Calculated properties

[DFT (r2SCAN)] a-InGaZnO4 obtained at a quenching rate of 3 K ps⁻¹, Zn atom (neighbours O at 2.00, 2.03, 2.05 and 2.23 Å; H at 1.79 Å; nearest metal In at 2.93 Å; 1.79 Å from the defect) at interstitial H (charge -1; as H on metal; nearest metals Zn at 1.8 Å, In at 1.9 Å, Zn at 2.5 Å, In at 3.4 Å and Zn at 3.5 Å) (remark: such values missed their lab check; a learned potential made the glass; usually not the lowest form at this charge; includes a lasting rearrangement of the glass): quadrupole coupling C_Q of ⁶⁷Zn = 26.7 MHz, field-gradient asymmetry η = 0.31